DFT results

r2SCAN ΔSCF on r2SCAN+rVV10 geometries run on (101) face of alpha-cristobalite SiO2 carrying 4.9 hydroxyls per square nanometre as single silanols, N atom (in C4H13MoN2; bonded to 2 C and Mo; N-C 1.46 Å, N-Mo 1.90 Å) of the adsorbed product of the step O-Mo(NMe2)3* → O-MoH(NMe2)2* + MeN=CH2 (earlier: Mo(NMe2)4 binds at O-H and loses NMe2 as HNMe2), coverage 0.61 × 10¹⁴ cm⁻² (remark: its lab check passed, but had no case like this; not fully relaxed in its magnetic state; the product may have lower forms) finished: N 1s core-level binding energy (CLBE, from the surface's pre-adsorption vacuum level, aligned to one measured peak) = 404.12 eV